When ordered Sn0.25Si0.75 in R3m ((0001)-plane biaxial strain: +1.6%, cell clamped out of plane) is calculated with r2SCAN, the elastic strain energy is 6.970 meV per atom and the average in-plane normal stress (+ tensile, − compressive) is 2.865 GPa. When cesium hexafluoroaurate(V) in R-3m ((0001)-plane biaxial strain: +1%, cell clamped out of plane) is calculated with r2SCAN+SOC, the elastic strain energy is 0.455 meV per atom and the average in-plane normal stress (+ tensile, − compressive) is 0.375 GPa. We ran PET-MAD-S 1.6+D3(BJ) (machine-learned potential) on rock-salt cadmium monosulfide (+1% [110] uniaxial strain, lateral dimensions fixed) and found that its elastic strain energy is 0.783 meV per atom and its uniaxial stress (tension positive) is 1.275 GPa. When ordered Sn0.5Si0.5O2 in Cmmm (under +1.5% shear between [001] and [010]) is calculated with PET-OMat-S (machine-learned potential), the elastic strain energy is 0.520 meV per atom and the shearing stress (τ) is 1.084 GPa. We ran LDA on ordered In0.5Ga0.25Al0.25Sb0.75As0.25 in P1 ((001)-plane biaxial strain: +2%, cell clamped out of plane) and found that its elastic strain energy is 8.149 meV per atom and its average in-plane normal stress (+ tensile, − compressive) is 2.126 GPa. When NiAs-type SnCu (biaxial ε∥ = +2.4%, (10-10) plane) is calculated with HSE03, the elastic strain energy is 8.185 meV per atom and the average in-plane normal stress (+ tensile, − compressive) is 2.581 GPa. We ran r2SCAN on In3Al2GaSb6 in P31m ((0001)-plane biaxial strain: +1.5%, cell clamped out of plane) and found that its elastic strain energy is 5.171 meV per atom and its average in-plane normal stress (+ tensile, − compressive) is 1.662 GPa. We ran SevenNet-0 (machine-learned potential) on Cu2AlBS4 in I-4 (biaxial ε∥ = +0.8%, (001) plane) and found that its elastic strain energy is 0.699 meV per atom and its average in-plane normal stress (+ tensile, − compressive) is 0.847 GPa. When In5GaAsPSb4 in Cm (+1% [100] uniaxial strain) is calculated with PBEsol, the elastic strain energy is 0.453 meV per atom and the uniaxial stress (tension positive) is 0.475 GPa. We ran rigid-ion Morse (force field) on dimagnesium silicate in P-3m1 (+2.4% [1-100] uniaxial strain) and found that its elastic strain energy is 1.768 meV per atom and its uniaxial stress (tension positive) is 2.096 GPa. When Ba3Sc4O9 in R-3 (biaxial ε∥ = +3%, (11-20) plane) is calculated with r2SCAN (remark: doubtful: two programs disagree under PBEsol), the elastic strain energy is 21.35 meV per atom. When CsAcF4 in P4/mmm (+1% [001] uniaxial strain) is calculated with rSCAN, the elastic strain energy is 0.251 meV per atom and the uniaxial stress (tension positive) is 0.656 GPa. We ran r2SCAN on Ba2InO3Br in P4/nmm (+2% biaxial strain in the (001) plane, other dimensions held) and found that its elastic strain energy is 8.712 meV per atom and its average in-plane normal stress (+ tensile, − compressive) is 3.262 GPa. When MgAg2Cu in I4/mmm (biaxial ε∥ = +2.4%, (110) plane) is calculated with PET-OMAD-S (machine-learned potential), the elastic strain energy is 8.526 meV per atom and the average in-plane normal stress (+ tensile, − compressive) is 3.597 GPa. We ran PBEsol on wurtzite ZnTe in P63mc (+4.5% uniaxial strain along [0001]) and found that its elastic strain energy is 13.88 meV per atom and its uniaxial stress (tension positive) is 3.770 GPa. When 2H-tungsten(IV) selenide (under +6.75% shear between [1-100] and [11-20]) is calculated with GFN1-xTB (tight binding), the elastic strain energy is 21.24 meV per atom and the shearing stress (τ) is 5.324 GPa.